V2S2SeTe (space group P3m1), on the lattice of Mo2S2SeTe
functional: GGA-PBE
net magnetization: 0.30 Bohr magnetons per atom

YAgVO4 (space group P4/nmm)
functional: PBE+U
net magnetization: 0.04 Bohr magnetons per atom

MnPtF6 (space group R-3, No. 148)
functional: GGA-PBE
remark: not the ground state
net magnetization: 0.62 Bohr magnetons per atom

NbV2MoSe6 (space group R3)
functional: GGA-PBEsol
net magnetization: 0.12 Bohr magnetons per atom